Relaxed structures from a DFT study of these cases:
- tetrakis(dimethylamido)hafnium adsorbed on a full inhibitor layer of aniline (bound by aniline → C6H6N* + ½ H2; 3.7 per nm²) on bare Cu(110)
- the reaction Hf(NMe2)4 → C8H23HfN4* + H* (by C-H scission; Hf(NMe2)4 = tetrakis(dimethylamido)hafnium) at a full inhibitor layer of aniline (bound by aniline → C6H6N* + ½ H2; 3.7 per nm²) on bare Cu(110)
- the reaction [C6H5N]H* + Hf(NMe2)4 → [C6H5N]Hf(NMe2)3* + HNMe2 (Hf(NMe2)4 = tetrakis(dimethylamido)hafnium) at a full inhibitor layer of aniline (bound by aniline → C6H6N* + ½ H2; 3.7 per nm²) on bare Cu(110)
- the reaction Hf(NMe2)4 → Hf(NMe2)3* + NMe2* (Hf(NMe2)4 = tetrakis(dimethylamido)hafnium) at a full inhibitor layer of aniline (bound by aniline → C6H6N* + ½ H2; 3.7 per nm²) on bare Cu(110)
- tetrakis(dimethylamido)hafnium adsorbed on a full inhibitor layer of aniline (bound by aniline → C6H6N* + ½ H2; 3.7 per nm²), less one molecule per cell, on bare Cu(110)
- the reaction Hf(NMe2)4 → C8H23HfN4* + H* (by C-H scission; Hf(NMe2)4 = tetrakis(dimethylamido)hafnium) at a full inhibitor layer of aniline (bound by aniline → C6H6N* + ½ H2; 3.7 per nm²), less one molecule per cell, on bare Cu(110)
- the reaction Hf(NMe2)4 → Hf(NMe2)3* + NMe2* (Hf(NMe2)4 = tetrakis(dimethylamido)hafnium) at a full inhibitor layer of aniline (bound by aniline → C6H6N* + ½ H2; 3.7 per nm²), less one molecule per cell, on bare Cu(110)
- the reaction [C6H5N]H* + Hf(NMe2)4 → [C6H5N]Hf(NMe2)3* + HNMe2 (Hf(NMe2)4 = tetrakis(dimethylamido)hafnium) at a full inhibitor layer of aniline (bound by aniline → C6H6N* + ½ H2; 3.7 per nm²), less one molecule per cell, on bare Cu(110)

They can include metastable forms and reference structures, such as a clean host or a free molecule. Learned potentials proposed many of the starting structures, and made any amorphous part.

A slab (C32Cu72H48HfN8), relaxed in r2SCAN+rVV10 with the first 24 atoms held:
161
Lattice="10.07 0 0 0 10.6809 0 0 0 30" pbc="T T F"
Cu 1.259 1.78 6
Cu 3.776 1.78 6
Cu 6.294 1.78 6
Cu 8.811 1.78 6
Cu 1.259 5.34 6
Cu 3.776 5.34 6
Cu 6.294 5.34 6
Cu 8.811 5.34 6
Cu 1.259 8.901 6
Cu 3.776 8.901 6
Cu 6.294 8.901 6
Cu 8.811 8.901 6
Cu 0 0 7.259
Cu 2.518 0 7.259
Cu 5.035 0 7.259
Cu 7.552 0 7.259
Cu 0 3.56 7.259
Cu 2.518 3.56 7.259
Cu 5.035 3.56 7.259
Cu 7.552 3.56 7.259
Cu 0 7.121 7.259
Cu 2.518 7.121 7.259
Cu 5.035 7.121 7.259
Cu 7.552 7.121 7.259
Cu 1.254 1.794 8.481
Cu 3.776 1.798 8.486
Cu 6.297 1.797 8.479
Cu 8.813 1.795 8.491
Cu 1.258 5.337 8.489
Cu 3.775 5.329 8.501
Cu 6.296 5.336 8.49
Cu 8.812 5.342 8.501
Cu 1.256 8.892 8.488
Cu 3.776 8.894 8.474
Cu 6.296 8.889 8.482
Cu 8.812 8.892 8.472
Cu 2.515 0.019 9.732
Cu 5.036 0.019 9.732
Cu 7.554 0.003 9.738
Cu 10.066 0.001 9.763
Cu 0.004 3.585 9.793
Cu 2.504 3.568 9.791
Cu 5.05 3.572 9.795
Cu 7.553 3.584 9.793
Cu 0.007 7.103 9.786
Cu 2.52 7.1 9.776
Cu 5.028 7.094 9.765
Cu 7.547 7.1 9.787
Cu 3.77 8.917 10.915
Cu 8.811 8.865 10.931
Cu 1.252 1.748 10.987
Cu 3.782 1.831 10.994
Cu 6.3 1.751 10.983
Cu 8.814 1.825 11.006
Cu 1.277 5.369 11.035
Cu 6.284 5.365 11.037
Cu 1.272 8.926 11.008
Cu 6.264 8.914 10.985
Cu 3.779 5.275 11.064
Cu 8.811 5.341 11.087
Cu 0.001 0.034 12.221
Cu 2.561 0.027 12.193
Cu 4.976 0.017 12.19
Cu 0.038 7.146 12.249
Cu 2.553 7.14 12.234
Cu 5.003 7.142 12.213
Cu 7.529 10.669 12.157
Cu 0.04 3.55 12.263
Cu 2.509 3.477 12.281
Cu 5.068 3.492 12.303
Cu 7.552 3.526 12.268
Cu 7.501 7.163 12.251
H 3.762 10.647 13.34
N 8.785 10.233 13.643
N 3.775 7.67 13.718
H 3.824 8.686 13.771
N 1.323 3.737 13.89
N 6.335 3.677 13.861
H 6.239 1.029 13.983
H 1.144 1.115 14.01
H 1.375 4.726 14.113
H 6.324 4.659 14.118
H 0.858 8.77 14.139
C 8.779 8.909 14.084
C 10.001 8.209 14.228
H 3.545 5.11 14.288
C 7.582 8.195 14.324
H 6.637 8.727 14.262
H 8.5 0.205 14.369
C 10.019 6.866 14.639
C 7.614 6.858 14.75
H 0.913 6.413 14.843
C 0.891 1.613 14.946
C 8.826 6.184 14.901
C 6.41 1.501 14.951
C 6.472 2.906 15.002
C 1.031 3.022 15.006
H 6.672 6.386 15.01
C 3.931 7.111 14.968
H 8.841 5.145 15.213
C 3.765 5.728 15.155
H 0.145 10.524 15.856
H 3.102 0.37 15.982
C 0.335 0.904 15.983
H 4.433 8.955 15.968
H 6.484 10.324 16.009
C 6.536 0.725 16.093
C 4.278 7.886 16.094
H 4.118 1.916 16.174
C 6.675 3.488 16.273
C 0.778 3.642 16.266
H 6.723 4.568 16.36
H 0.944 4.71 16.371
C 3.907 5.159 16.407
H 3.754 4.093 16.503
C 3.408 1.207 16.601
H 9.105 8.407 16.84
C 0.023 1.535 17.201
C 6.712 1.319 17.343
C 0.255 2.924 17.313
H 1.18 7.328 17.262
C 4.449 7.297 17.338
C 6.787 2.708 17.413
C 4.253 5.93 17.516
H 8.661 9.884 17.691
N 2.958 1.324 17.792
C 9.161 8.92 17.809
H 9.365 1.091 17.877
H 6.798 0.714 18.238
H 4.309 2.912 18.17
H 10.056 3.434 18.233
H 4.73 7.919 18.181
N 0.47 9.063 18.25
C 1.114 7.757 18.272
H 6.938 3.197 18.372
H 4.379 5.476 18.493
H 8.574 8.323 18.524
C 3.418 2.454 18.601
H 2.622 3.2 18.671
H 2.128 7.828 18.662
Hf 1.366 0.102 18.856
H 0.544 7.05 18.895
H 4.725 10.61 18.899
H 3.653 2.095 19.604
H 8.503 0.168 19.796
C 4.404 10.177 19.846
H 4.871 9.185 19.935
N 2.966 10.087 19.918
N 0.298 0.965 20.355
H 8.428 1.827 20.418
C 8.935 0.854 20.528
H 4.821 0.107 20.665
H 2.956 8.313 21.074
C 2.562 9.339 21.099
H 1.472 9.272 21.169
H 1.986 1.768 21.313
C 0.898 1.752 21.412
H 0.542 2.793 21.401
H 8.681 0.464 21.525
H 2.926 9.814 22.024
H 0.66 1.339 22.404

A slab (C32Cu72H48HfN8), relaxed in r2SCAN+rVV10 with the first 24 atoms held:
161
Lattice="10.07 0 0 0 10.6809 0 0 0 30" pbc="T T F"
Cu 1.259 1.78 6
Cu 3.776 1.78 6
Cu 6.294 1.78 6
Cu 8.811 1.78 6
Cu 1.259 5.34 6
Cu 3.776 5.34 6
Cu 6.294 5.34 6
Cu 8.811 5.34 6
Cu 1.259 8.901 6
Cu 3.776 8.901 6
Cu 6.294 8.901 6
Cu 8.811 8.901 6
Cu 0 0 7.259
Cu 2.518 0 7.259
Cu 5.035 0 7.259
Cu 7.552 0 7.259
Cu 0 3.56 7.259
Cu 2.518 3.56 7.259
Cu 5.035 3.56 7.259
Cu 7.552 3.56 7.259
Cu 0 7.121 7.259
Cu 2.518 7.121 7.259
Cu 5.035 7.121 7.259
Cu 7.552 7.121 7.259
Cu 1.254 1.794 8.48
Cu 3.776 1.799 8.484
Cu 6.297 1.798 8.48
Cu 8.812 1.797 8.492
Cu 1.258 5.338 8.488
Cu 3.775 5.33 8.501
Cu 6.297 5.337 8.49
Cu 8.812 5.343 8.503
Cu 1.255 8.892 8.49
Cu 3.776 8.893 8.473
Cu 6.297 8.888 8.483
Cu 8.813 8.891 8.473
Cu 2.517 0.018 9.73
Cu 5.037 0.018 9.729
Cu 7.555 0.004 9.738
Cu 10.065 0.003 9.765
Cu 0.005 3.587 9.792
Cu 2.505 3.57 9.789
Cu 5.051 3.574 9.793
Cu 7.552 3.586 9.796
Cu 0.006 7.102 9.789
Cu 2.518 7.1 9.773
Cu 5.029 7.093 9.767
Cu 7.549 7.1 9.79
Cu 3.771 8.918 10.911
Cu 8.812 8.87 10.934
Cu 1.256 1.75 10.981
Cu 3.786 1.833 10.99
Cu 6.302 1.753 10.982
Cu 8.814 1.83 11.004
Cu 1.275 5.366 11.036
Cu 6.286 5.364 11.038
Cu 1.269 8.931 11.01
Cu 6.266 8.917 10.988
Cu 3.778 5.274 11.064
Cu 8.81 5.337 11.092
Cu 2.567 0.032 12.189
Cu 4.983 0.022 12.188
Cu 0.007 0.055 12.229
Cu 0.032 7.146 12.248
Cu 2.552 7.142 12.222
Cu 5.004 7.133 12.215
Cu 7.538 10.678 12.157
Cu 0.039 3.537 12.263
Cu 2.512 3.47 12.282
Cu 5.068 3.494 12.3
Cu 7.547 3.52 12.282
Cu 7.495 7.169 12.254
H 3.769 10.658 13.335
N 3.783 7.685 13.7
H 3.818 8.703 13.728
N 8.795 10.277 13.661
N 1.341 3.727 13.886
N 6.316 3.702 13.871
H 6.243 1.056 14.038
H 1.264 1.09 14.079
H 1.37 4.718 14.099
H 6.302 4.689 14.106
H 0.849 8.776 14.122
C 8.773 8.951 14.096
C 9.985 8.228 14.203
C 7.568 8.255 14.341
H 6.63 8.799 14.292
H 8.483 0.251 14.373
H 3.617 5.128 14.352
C 9.986 6.872 14.574
C 7.582 6.904 14.724
C 8.783 6.203 14.833
H 0.875 6.406 14.775
C 6.373 1.547 15.003
C 0.938 1.607 14.98
C 1.014 3.023 15.002
C 6.412 2.955 15.031
H 6.635 6.439 14.98
C 3.825 7.175 14.979
H 8.783 5.155 15.111
C 3.702 5.794 15.208
H 4.115 9.082 15.937
H 0.205 10.519 15.914
C 0.355 0.91 16.014
C 3.989 8.015 16.1
H 6.439 10.39 16.096
H 3.177 0.562 16.168
C 6.473 0.794 16.162
C 0.664 3.67 16.223
C 6.552 3.563 16.299
H 0.79 4.744 16.302
H 4.126 2.143 16.399
H 6.574 4.645 16.369
C 3.697 5.292 16.497
H 3.579 4.225 16.628
C 3.413 1.418 16.791
H 9.723 8.206 16.896
C 9.994 1.572 17.179
C 0.093 2.969 17.257
H 1.364 8.496 17.259
C 6.601 1.411 17.408
C 3.997 7.496 17.386
C 6.644 2.803 17.456
C 3.839 6.129 17.603
C 0.381 8.318 17.711
H 9.256 1.078 17.809
N 2.87 1.541 17.94
H 9.815 3.505 18.134
H 0.444 7.351 18.235
H 4.107 8.174 18.224
H 6.677 0.817 18.312
H 7.993 9.168 18.319
H 4.18 3.134 18.426
H 6.753 3.312 18.41
H 3.836 5.727 18.61
N 0.006 9.389 18.614
H 2.442 3.455 18.685
C 3.232 2.704 18.755
Hf 1.265 0.262 18.941
C 8.738 9.2 19.13
H 4.524 0.433 19.318
H 8.767 1.817 19.652
H 8.652 8.252 19.682
H 3.32 2.398 19.799
H 4.889 9.455 19.788
N 2.835 9.954 19.818
H 8.464 10.006 19.815
C 4.228 10.312 19.99
H 3.184 7.927 20.331
N 0.567 1.321 20.518
H 1.503 8.468 20.5
C 9.332 1.956 20.576
C 2.543 8.773 20.62
H 9.422 3.038 20.748
H 4.441 10.628 21.025
H 8.728 1.545 21.398
H 2.244 1.011 21.742
H 2.723 8.965 21.69
C 1.279 1.517 21.767
H 1.451 2.586 21.963
H 0.709 1.12 22.619

A slab (C24Cu72H24N4), relaxed in r2SCAN+rVV10 with the first 24 atoms held:
124
Lattice="10.07 0 0 0 10.6809 0 0 0 25" pbc="T T F"
Cu 1.259 1.78 6
Cu 3.776 1.78 6
Cu 6.294 1.78 6
Cu 8.811 1.78 6
Cu 1.259 5.34 6
Cu 3.776 5.34 6
Cu 6.294 5.34 6
Cu 8.811 5.34 6
Cu 1.259 8.901 6
Cu 3.776 8.901 6
Cu 6.294 8.901 6
Cu 8.811 8.901 6
Cu 0 0 7.259
Cu 2.518 0 7.259
Cu 5.035 0 7.259
Cu 7.552 0 7.259
Cu 0 3.56 7.259
Cu 2.518 3.56 7.259
Cu 5.035 3.56 7.259
Cu 7.552 3.56 7.259
Cu 0 7.121 7.259
Cu 2.518 7.121 7.259
Cu 5.035 7.121 7.259
Cu 7.552 7.121 7.259
Cu 1.258 1.778 8.481
Cu 3.767 1.778 8.483
Cu 6.295 1.784 8.475
Cu 8.82 1.78 8.484
Cu 3.776 5.346 8.484
Cu 6.297 5.345 8.485
Cu 1.254 5.354 8.492
Cu 8.815 5.354 8.49
Cu 1.256 8.889 8.51
Cu 3.768 8.89 8.481
Cu 6.296 8.892 8.487
Cu 8.818 8.892 8.493
Cu 5.029 10.674 9.712
Cu 7.566 10.667 9.735
Cu 0.001 3.579 9.778
Cu 2.517 3.576 9.753
Cu 5.032 3.557 9.767
Cu 7.557 3.566 9.752
Cu 2.521 7.122 9.791
Cu 5.037 7.119 9.766
Cu 7.558 7.132 9.78
Cu 10.059 7.133 9.833
Cu 0.004 10.66 9.782
Cu 2.508 10.659 9.797
Cu 1.266 1.772 10.95
Cu 6.296 1.758 10.947
Cu 3.764 1.792 11
Cu 8.824 1.804 10.997
Cu 3.787 5.308 11.007
Cu 8.79 5.339 10.996
Cu 1.257 5.402 11.006
Cu 6.282 5.361 10.983
Cu 3.781 8.905 10.978
Cu 6.298 8.884 11.02
Cu 1.258 8.864 11.091
Cu 8.831 8.895 11.057
Cu 5.064 0 12.099
Cu 7.555 0.005 12.14
Cu 0.011 0.05 12.226
Cu 5.032 3.501 12.245
Cu 7.532 3.506 12.196
Cu 2.484 3.596 12.188
Cu 10.055 3.635 12.236
Cu 5.022 7.108 12.237
Cu 7.524 7.148 12.248
Cu 2.538 7.083 12.295
Cu 2.58 10.656 12.275
Cu 10.065 7.086 12.399
N 6.299 3.593 13.75
N 1.181 3.507 13.784
H 8.659 5.064 13.767
N 3.812 7.456 13.778
H 3.857 8.459 13.929
H 5.682 1.014 13.995
H 6.333 4.553 14.074
H 3.779 4.839 14.147
C 8.652 6.089 14.135
C 1.363 2.194 14.217
C 0.239 1.33 14.253
H 9.318 1.774 14.285
H 6.474 6.227 14.263
C 7.415 6.769 14.288
C 0.409 10.628 14.321
H 1.615 4.205 14.382
H 1.828 9.008 14.443
C 1.713 10.078 14.359
C 2.812 0.259 14.503
C 2.631 1.647 14.453
H 3.497 2.301 14.501
H 9.625 9.978 14.483
H 0.667 6.004 14.625
C 9.858 6.642 14.592
H 3.796 10.544 14.733
C 6.195 1.421 14.87
C 6.556 2.773 14.853
C 3.903 6.798 15.006
C 3.865 5.398 15.077
C 7.418 7.977 15.055
H 6.467 8.476 15.197
C 9.812 7.736 15.563
C 8.541 8.435 15.662
C 6.437 0.63 15.985
C 7.176 3.3 16
H 7.451 4.35 16.016
H 6.12 10.276 15.985
H 1.521 7.476 16.217
C 4.036 7.513 16.207
H 4.033 8.6 16.185
H 3.959 3.658 16.326
C 3.972 4.742 16.295
H 8.511 9.297 16.32
N 0.709 8.079 16.358
C 7.061 1.159 17.109
C 7.427 2.502 17.104
C 4.136 6.852 17.422
C 4.11 5.462 17.478
H 7.249 0.539 17.976
H 7.912 2.935 17.971
H 4.226 7.43 18.334
H 4.194 4.947 18.426

A slab (C32Cu72H48HfN8), relaxed in r2SCAN+rVV10 with the first 24 atoms held:
161
Lattice="10.07 0 0 0 10.6809 0 0 0 30" pbc="T T F"
Cu 1.259 1.78 6
Cu 3.776 1.78 6
Cu 6.294 1.78 6
Cu 8.811 1.78 6
Cu 1.259 5.34 6
Cu 3.776 5.34 6
Cu 6.294 5.34 6
Cu 8.811 5.34 6
Cu 1.259 8.901 6
Cu 3.776 8.901 6
Cu 6.294 8.901 6
Cu 8.811 8.901 6
Cu 0 0 7.259
Cu 2.518 0 7.259
Cu 5.035 0 7.259
Cu 7.552 0 7.259
Cu 0 3.56 7.259
Cu 2.518 3.56 7.259
Cu 5.035 3.56 7.259
Cu 7.552 3.56 7.259
Cu 0 7.121 7.259
Cu 2.518 7.121 7.259
Cu 5.035 7.121 7.259
Cu 7.552 7.121 7.259
Cu 1.255 1.794 8.468
Cu 3.777 1.79 8.462
Cu 6.295 1.779 8.495
Cu 8.814 1.784 8.494
Cu 1.25 5.346 8.498
Cu 3.78 5.332 8.495
Cu 6.296 5.334 8.475
Cu 8.813 5.339 8.495
Cu 1.26 8.886 8.485
Cu 3.774 8.893 8.477
Cu 6.289 8.907 8.486
Cu 8.812 8.896 8.457
Cu 2.511 0.007 9.738
Cu 2.499 3.582 9.747
Cu 7.551 7.121 9.74
Cu 10.067 10.678 9.729
Cu 5.029 0.02 9.767
Cu 7.553 0 9.78
Cu 5.057 3.547 9.798
Cu 7.564 3.554 9.757
Cu 10.058 3.579 9.812
Cu 0.001 7.105 9.802
Cu 2.524 7.102 9.792
Cu 5.023 7.12 9.765
Cu 1.221 1.762 10.931
Cu 3.772 1.814 10.938
Cu 6.277 5.366 10.943
Cu 8.818 8.895 10.908
Cu 6.327 1.726 11.043
Cu 3.775 5.291 11.037
Cu 8.838 5.354 11.045
Cu 1.267 8.887 11.001
Cu 6.245 8.927 10.995
Cu 3.765 8.953 10.965
Cu 8.792 1.778 11.057
Cu 1.26 5.396 11.083
Cu 7.508 7.157 12.141
Cu 2.469 0.05 12.167
Cu 4.991 0.07 12.248
Cu 2.508 3.525 12.17
Cu 7.548 3.609 12.17
Cu 5.002 7.092 12.202
Cu 10.026 10.633 12.156
Cu 5.03 3.428 12.332
Cu 0.013 3.505 12.302
Cu 2.548 7.185 12.274
Cu 10.06 7.25 12.33
Cu 7.602 10.537 12.293
N 6.407 4.165 13.646
H 6.052 5.118 13.611
N 3.828 7.588 13.763
H 4.116 8.559 13.814
N 1.206 3.315 13.873
C 1.795 0.978 14.058
C 2.159 2.361 14.137
H 0.735 0.756 14.156
C 8.849 7.003 14.248
C 7.525 7.539 14.171
C 7.349 8.943 14.208
H 8.196 2.325 14.308
H 1.436 4.191 14.327
H 6.336 9.32 14.258
C 2.744 10.646 14.26
C 4.112 0.305 14.45
H 2.356 5.609 14.411
H 8.961 5.929 14.384
C 9.959 7.857 14.415
H 2.395 9.636 14.446
C 8.42 9.84 14.361
C 3.503 2.66 14.519
H 6.686 6.911 14.451
C 4.447 1.649 14.661
H 8.191 0.146 14.763
H 3.776 3.68 14.76
H 0.814 7.431 14.795
H 4.8 10.223 14.798
C 6.884 3.908 14.933
C 9.67 9.231 14.869
H 5.454 1.904 14.969
C 3.75 7.052 15.045
C 7.855 2.921 15.153
C 2.913 5.954 15.276
N 0.258 9.756 15.839
H 5.673 5.408 15.876
C 6.455 4.674 16.023
H 5.13 8.407 16.012
C 4.458 7.566 16.144
C 8.429 2.766 16.404
H 9.183 2.003 16.548
C 2.8 5.366 16.525
H 2.135 4.519 16.667
H 6.391 10.045 16.805
H 3.081 10.654 16.855
H 7.568 8.718 16.957
H 1.405 1.931 17.069
H 0.771 7.145 17.245
C 7.04 4.52 17.271
C 4.344 6.976 17.398
C 8.043 3.578 17.466
C 7.076 9.529 17.504
C 3.523 5.872 17.602
H 2.441 8.484 17.698
H 9.427 6.246 17.794
Hf 10.051 10.016 17.836
H 4.302 9.915 17.916
C 3.283 10.312 17.869
C 1.25 2.159 18.131
H 6.708 5.145 18.093
C 0.15 6.938 18.12
N 8.025 10.445 18.076
H 0.664 3.092 18.181
H 4.922 7.381 18.221
H 6.589 1.303 18.317
H 6.441 9.062 18.28
N 2.287 9.312 18.27
H 8.506 3.465 18.438
H 3.214 0.482 18.544
H 2.241 2.387 18.56
H 3.444 5.415 18.58
N 9.672 8.154 18.673
N 0.593 1.065 18.811
H 0.775 6.379 18.843
C 7.327 0.722 18.895
H 8.021 1.427 19.347
H 7.969 7.169 19.449
H 6.767 0.221 19.707
C 2.501 8.929 19.672
C 8.772 7.861 19.759
H 1.835 8.11 19.934
H 3.542 8.636 19.856
H 8.302 8.774 20.13
C 0.456 1.332 20.221
H 2.268 9.786 20.307
H 9.963 2.261 20.417
H 9.288 7.377 20.607
H 9.995 0.518 20.724
H 1.434 1.451 20.721

A slab (C30Cu72H41HfN7), relaxed in r2SCAN+rVV10 with the first 24 atoms held:
151
Lattice="10.07 0 0 0 10.6809 0 0 0 30" pbc="T T F"
Cu 1.259 1.78 6
Cu 3.776 1.78 6
Cu 6.294 1.78 6
Cu 8.811 1.78 6
Cu 1.259 5.34 6
Cu 3.776 5.34 6
Cu 6.294 5.34 6
Cu 8.811 5.34 6
Cu 1.259 8.901 6
Cu 3.776 8.901 6
Cu 6.294 8.901 6
Cu 8.811 8.901 6
Cu 0 0 7.259
Cu 2.518 0 7.259
Cu 5.035 0 7.259
Cu 7.552 0 7.259
Cu 0 3.56 7.259
Cu 2.518 3.56 7.259
Cu 5.035 3.56 7.259
Cu 7.552 3.56 7.259
Cu 0 7.121 7.259
Cu 2.518 7.121 7.259
Cu 5.035 7.121 7.259
Cu 7.552 7.121 7.259
Cu 1.255 1.792 8.469
Cu 3.779 1.791 8.462
Cu 6.294 1.781 8.496
Cu 8.813 1.784 8.495
Cu 1.253 5.343 8.492
Cu 3.781 5.332 8.497
Cu 6.295 5.333 8.478
Cu 8.812 5.337 8.489
Cu 1.262 8.89 8.486
Cu 3.775 8.895 8.479
Cu 6.289 8.906 8.486
Cu 8.812 8.896 8.455
Cu 2.512 0.011 9.743
Cu 2.503 3.578 9.746
Cu 7.549 7.117 9.746
Cu 10.067 10.678 9.734
Cu 5.031 0.021 9.766
Cu 7.552 0.001 9.777
Cu 5.058 3.552 9.808
Cu 7.563 3.553 9.759
Cu 10.06 3.574 9.807
Cu 0.006 7.102 9.779
Cu 2.525 7.105 9.794
Cu 5.022 7.121 9.768
Cu 1.22 1.762 10.937
Cu 3.779 1.816 10.936
Cu 8.817 8.888 10.9
Cu 6.329 1.736 11.045
Cu 3.78 5.299 11.045
Cu 8.834 5.349 11.023
Cu 6.27 5.368 10.956
Cu 1.269 8.891 11.001
Cu 6.243 8.921 10.995
Cu 3.761 8.958 10.969
Cu 8.795 1.779 11.061
Cu 1.271 5.386 11.066
Cu 2.46 0.056 12.178
Cu 4.993 0.075 12.242
Cu 2.524 3.521 12.166
Cu 7.553 3.619 12.173
Cu 5 7.106 12.216
Cu 7.512 7.152 12.154
Cu 10.015 10.622 12.166
Cu 0.015 3.524 12.296
Cu 2.543 7.182 12.29
Cu 10.065 7.211 12.267
Cu 7.591 10.529 12.274
Cu 5.046 3.441 12.369
N 6.482 4.17 13.697
H 6.139 5.128 13.693
N 3.826 7.645 13.76
H 4.064 8.63 13.779
N 1.19 3.373 13.88
C 1.815 1.046 14.061
C 2.167 2.435 14.103
H 0.761 0.811 14.183
C 8.637 6.956 14.187
C 7.393 7.646 14.18
C 7.384 9.064 14.232
C 2.775 0.046 14.274
H 8.146 2.212 14.278
H 1.43 4.266 14.295
H 8.635 5.877 14.316
C 9.863 7.664 14.298
C 8.565 9.819 14.321
C 4.143 0.395 14.422
C 3.534 2.752 14.403
H 6.433 9.562 14.366
H 2.615 5.512 14.455
H 6.487 7.119 14.459
H 2.434 9.722 14.501
C 4.484 1.743 14.561
H 8.483 0.142 14.731
H 3.807 3.769 14.655
H 0.652 7.128 14.7
C 9.76 9.059 14.747
H 5.494 2.005 14.849
H 4.836 10.325 14.777
C 6.955 3.854 14.973
C 3.804 7.138 15.058
C 7.847 2.785 15.154
C 3.107 5.954 15.314
N 0.454 9.507 15.672
H 5.88 5.424 15.983
H 5.005 8.676 15.999
C 6.589 4.611 16.095
C 4.448 7.757 16.144
C 8.383 2.509 16.402
H 9.077 1.683 16.529
C 3.061 5.388 16.577
H 2.511 4.465 16.735
H 0.035 6.524 16.942
H 3.339 1.649 17.049
H 1.57 1.599 17.08
C 7.137 4.335 17.34
H 7.984 9.585 17.272
C 4.396 7.192 17.412
C 8.041 3.291 17.503
C 3.708 6.006 17.642
Hf 0.841 9.633 17.629
C 2.471 1.401 17.677
C 0.209 6.527 18.02
N 2.503 0.021 18.125
H 7.326 0.346 18.055
H 6.847 4.945 18.189
H 4.916 7.684 18.226
C 7.989 10.16 18.206
H 0.851 5.665 18.254
H 4.602 10.525 18.297
N 0.808 7.771 18.438
H 2.461 2.106 18.524
H 8.48 3.087 18.471
H 9.312 6.353 18.519
H 3.675 5.57 18.633
N 9.334 10.569 18.553
C 3.684 10.41 18.897
H 7.532 9.528 18.986
H 3.656 9.384 19.268
H 3.782 0.403 19.762
C 9.374 0.571 19.826
H 8.697 1.437 19.847
C 1.052 7.802 19.866
H 0.314 0.932 20.039
H 1.841 7.094 20.162
H 1.385 8.799 20.189
H 0.149 7.559 20.447
H 9.067 10.597 20.659

A slab (C26Cu72H42HfN7), relaxed in r2SCAN+rVV10 with the first 24 atoms held:
148
Lattice="10.07 0 0 0 10.6809 0 0 0 27.5" pbc="T T F"
Cu 1.259 1.78 6
Cu 3.776 1.78 6
Cu 6.294 1.78 6
Cu 8.811 1.78 6
Cu 1.259 5.34 6
Cu 3.776 5.34 6
Cu 6.294 5.34 6
Cu 8.811 5.34 6
Cu 1.259 8.901 6
Cu 3.776 8.901 6
Cu 6.294 8.901 6
Cu 8.811 8.901 6
Cu 0 0 7.259
Cu 2.518 0 7.259
Cu 5.035 0 7.259
Cu 7.552 0 7.259
Cu 0 3.56 7.259
Cu 2.518 3.56 7.259
Cu 5.035 3.56 7.259
Cu 7.552 3.56 7.259
Cu 0 7.121 7.259
Cu 2.518 7.121 7.259
Cu 5.035 7.121 7.259
Cu 7.552 7.121 7.259
Cu 1.256 1.786 8.482
Cu 3.78 1.771 8.482
Cu 6.295 1.763 8.498
Cu 8.807 1.778 8.487
Cu 1.256 5.341 8.476
Cu 3.779 5.344 8.484
Cu 6.295 5.349 8.488
Cu 8.81 5.348 8.494
Cu 1.256 8.89 8.484
Cu 3.785 8.903 8.493
Cu 6.295 8.913 8.506
Cu 8.804 8.898 8.478
Cu 5.043 3.546 9.727
Cu 7.548 3.561 9.738
Cu 2.514 10.675 9.727
Cu 10.067 10.674 9.72
Cu 5.038 0.01 9.83
Cu 7.557 0.003 9.809
Cu 2.518 3.549 9.759
Cu 10.06 3.563 9.771
Cu 2.528 7.125 9.761
Cu 5.041 7.136 9.787
Cu 7.542 7.133 9.785
Cu 10.061 7.121 9.786
Cu 1.258 1.782 10.987
Cu 3.778 1.78 11.009
Cu 6.302 1.755 11.036
Cu 8.828 1.798 11.027
Cu 1.252 5.349 10.955
Cu 3.775 5.299 10.977
Cu 8.802 5.343 11.024
Cu 6.28 5.364 11.026
Cu 1.273 8.859 11.022
Cu 3.786 8.944 11.013
Cu 8.807 8.898 10.982
Cu 6.269 8.95 11.067
Cu 2.507 0.009 12.124
Cu 5.047 3.558 12.127
Cu 7.549 3.564 12.135
Cu 0.039 10.667 12.102
Cu 2.52 3.537 12.23
Cu 2.506 7.025 12.198
Cu 4.965 7.118 12.235
Cu 7.503 7.152 12.219
Cu 7.601 0.055 12.305
Cu 0.012 3.57 12.258
Cu 0.006 7.088 12.264
Cu 5.049 0.073 12.431
N 1.286 3.851 13.762
N 3.703 7.298 13.762
H 1.434 4.84 13.946
H 3.427 8.258 13.932
H 3.503 2.005 13.952
H 0.847 1.256 14.089
H 7.319 2.351 14.13
H 4.988 5.032 14.164
C 7.454 8.134 14.237
H 5.154 2.558 14.259
C 7.799 6.778 14.309
H 6.409 8.426 14.276
C 8.449 9.151 14.31
H 3.005 10.125 14.316
N 8.045 10.475 14.263
H 7.022 6.035 14.447
C 9.161 6.396 14.38
C 9.788 8.75 14.429
H 8.845 0.401 14.454
N 4.882 0.467 14.487
H 9.416 5.35 14.488
C 0.075 7.389 14.462
H 0.496 9.505 14.505
C 4.384 1.85 14.592
H 1.103 7.112 14.671
H 8.795 2.989 14.857
C 1.007 1.786 15.031
C 7.714 2.865 15.021
C 1.268 3.163 14.973
H 7.265 3.874 15.046
C 3.816 6.631 14.979
C 3.846 10.269 15.032
C 4.559 5.446 15.077
H 4.27 9.284 15.255
H 4.091 2.1 15.621
Hf 6.482 0.324 16.024
H 3.412 10.672 15.953
H 2.637 8.039 16.121
C 0.993 1.114 16.244
N 7.424 2.118 16.224
C 1.508 3.835 16.182
H 1.726 4.898 16.161
C 3.246 7.141 16.163
H 0.794 0.048 16.266
H 5.385 3.944 16.34
C 4.786 4.845 16.302
H 5.923 7.696 16.654
N 7.22 9.323 16.945
H 7.598 7.247 16.986
C 6.807 7.976 17.231
H 9.027 2.913 17.346
C 1.241 1.789 17.435
C 7.941 2.781 17.402
C 1.499 3.156 17.389
C 3.477 6.53 17.389
H 9.285 9.08 17.356
H 8.682 0.05 17.52
H 7.496 3.782 17.525
C 4.261 5.387 17.473
N 5.229 0.686 17.645
C 8.414 9.678 17.679
H 4.735 9.319 17.841
H 5.442 2.756 17.879
H 3.819 2.155 18.237
C 4.891 1.925 18.308
H 7.709 2.201 18.298
H 1.698 3.704 18.303
H 3.042 6.962 18.284
H 6.563 7.839 18.297
C 4.573 10.275 18.339
H 1.226 1.26 18.381
H 4.45 4.914 18.429
H 3.483 10.434 18.395
H 8.293 9.532 18.764
H 5.138 1.878 19.383
H 4.933 10.176 19.376
